Calculated properties

compound & case & method & remark & shortest O–H distance between the molecule and the surface (O in the molecule, H in the surface) [Å] & z(Ru, precursor) − z(top heavy atom, undisturbed layer) [Å] & net molecular charge in the adsorbed state (Bader partitioning) [e] \\
\hline
dried amorphous SiO2, with strained, exposed Si and 1.4 free OH per nm² & tricarbonyl(trimethylenemethane)ruthenium adsorbed on a full inhibitor layer of aniline (bound by aniline → C6H6N* + H*; 1.4 per nm²), less one molecule per cell,, 1.45 nm² cell & r2SCAN+rVV10 & one patch of a glass that a learned potential made; the slab has a lower form & 2.18 & 0.9 & 0.01 \\